Simulation summary

We ran optB88-vdW on an atomically thin sheet of HfTeSe4 (C2/m, #12) (2 ML) and found that its calculated band gap is 0.85 eV.

When Y2Fe3Al (P6_3/mmc, #194) is calculated with GGA-PBEsol, the elastic constant C13 is 70.20 GPa, the elastic constant C33 is 187.7 GPa, the elastic constant C44 is 33.90 GPa, the largest spin moment on one atom is 1.602 μB, the Poisson's ratio (Hill average) is 0.319 and the longitudinal speed of sound in a polycrystal is 5.130 km/s.

When Bi substituting for Te in Cs2TeO3 (P3) (1 in 6) is calculated with AM05, the net spin moment of the cell is 1 μB and the largest spin moment on one atom is 0.217 μB.

We ran r²SCAN on the (001) facet of HfTaGe (P4/nmm, #129) (22.2 Å thick) and found that its density of states within about 0.2 eV of the Fermi level is 0.699 states/eV per atom.

We ran r2SCAN-L on Se substituting for P in BaPdCu5P2 (P4/mmm) (1 in 8) and found that its density of states within about 0.4 eV of the Fermi level is 0.368 states/eV per atom.

When ordered FeRu2In0.5Ga0.5 (P4/mmm, #123) is calculated with TM, the density of states within about 0.4 eV of the Fermi level is 0.812 states/eV per atom, the spin polarisation near the Fermi level is 46.27 % and the largest spin moment on one atom is 2.946 μB.

We ran HSE on VRhMn2Se8 (P-1) and found that its calculated band gap is 0.00 eV.

When an atomically thin sheet of PuI3 (Cmcm, #63) (2 ML) is calculated with rVV10 (remark: doubtful), the density of states within about 0.2 eV of the Fermi level is 1.373 states/eV per atom and the spin polarisation near the Fermi level is 100 %.

We ran GGA-PBEsol on Pd substituting for Au in B11 TiAu (P4/nmm) (1 in 16) and found that its density of states within about 0.4 eV of the Fermi level is 0.607 states/eV per atom.

When the (110) facet of Nb3Ir4Zn (P4/mmm, #123) (4.0 Å thick) is calculated with r²SCAN, the surface energy is 2.44 J/m2.

We ran DFT-LDA on Nb4NiPt (P4mm) (remark: doubtful: it includes the strain energy of another functional's geometry) and found that its energy of mixing from Nb2Pt and Nb2Ni in the P4/nmm structure is -8.557 meV/atom.

When a P_Te center (next to 3 Cd and 1 Zn) in ordered Cd0.2Zn0.8Se0.4Te0.6 (Cm, #8) (1 out of 9) is calculated with HSE (remark: doubtful: it includes the strain energy of another functional's geometry), the substitution energy is 1.44 eV.

When a V_Si^0 center (site 2 of 3) in Ca2Pt3NiSi4 (P-4m2, #115) (30-atom simulation cell) is calculated with HSE, the density of states within about 0.4 eV of the Fermi level is 0.406 states/eV per atom.

When La2Ni3Au4 (Fmmm, #69) is calculated with MS-PBEl, the calculated band gap is 0.00 eV.

We ran PET-MAD-S 1.6 (machine-learned potential) on the (110) facet of Fr2PdH6 (Fm-3m, #225) (9.6 Å thick) and found that its surface energy is 0.17 J/m2.

When a Sn_Sb center (site 1 of 3) in ordered AlAs0.5Sb0.5 (Cm, #8) (1 out of 8) is calculated with HSE, the density of states within about 0.4 eV of the Fermi level is 0.252 states/eV per atom.

We ran MS-PBEl on RuRh2 (P-3m1, #164) and found that its density of states within about 0.2 eV of the Fermi level is 1.023 states/eV per atom and its mean Fermi velocity is 5.586 10⁵ m/s.

When the (100) facet of PbSbO2I (Cmcm, #63) (5.7 Å thick) is calculated with r²SCAN, the ionization energy is 6.40 eV.

When a Mg_Li center in LiCl2 (P-1, #2) (1 out of 8) is calculated with HSE (remark: doubtful: it includes the strain energy of another functional's geometry), the substitution energy is -0.92 eV.

When a Ge_As center in Cd3AsI3 (Pm, #6) (1 out of 4) is calculated with r2SCAN+rVV10 (remark: doubtful: the k-points may have missed a band edge, or a crossing of bands), the calculated gap between filled and empty levels is 0.094 eV.

We ran GGA-PBEsol on a Nb_Zr center (site 1 of 4) in Zr5Te6 (P-3m1, #164) (1 out of 15) and found that its density of states within about 0.4 eV of the Fermi level is 0.640 states/eV per atom.

When Ba3Ag4Sn2 (C2/m, #12) is calculated with r²SCAN, the volume is 32.2 Å³/atom.

When Rh substituting for Co (site 3 of 6) in IrCo11 (P-6m2) (3.03% Rh) is calculated with r²SCAN, the density of states within about 0.4 eV of the Fermi level is 0.842 states/eV per atom, the spin polarisation near the Fermi level is -59.22 %, the net spin moment of the cell is 58.15 μB and the largest spin moment on one atom is 1.885 μB.

When Ru2NiCuAl4 (I4mm, #107) is calculated with HSE, the calculated band gap is 0.00 eV.

When hexagonal Co3N is calculated with PBEsol+DMFT, the largest lasting moment of a d shell in the paramagnet is 0.508 μB and the largest instantaneous moment of a d shell is 1.554 μB.

We ran HSE12s on the (001) surface of SrPd4Si2 (P42/mnm) (5.6 Å film) and found that its density of states within about 0.2 eV of the Fermi level is 0.320 states/eV per atom.

We ran r2SCAN+D3(BJ) on ordered Ga0.5Al0.5Te0.375Se0.125S0.5 (P3m1, #156) and found that its volume is 25.3 Å³/atom.

We ran HSE on the (100) surface of InGa2P3 (C2) (5.9 Å film) and found that its calculated smallest direct gap is 1.205 eV.

When a sheet of As5P (Aem2) (1 layer) is calculated with rev-vdW-DF2 (remark: doubtful), the ionization energy is 4.46 eV.

When the (110) facet of Ca2Mg3Y (P4/mmm, #123) (10.8 Å thick) is calculated with GGA-PBEsol, the density of states within about 0.2 eV of the Fermi level is 1.011 states/eV per atom.

We ran r²SCAN on FrZnAs (P-6m2, #187) and found that its energy of formation is -0.51 eV/atom.

When MoRh (P4/mmm) is calculated with r2SCAN+SOC, the volume is 14.5 Å³/atom.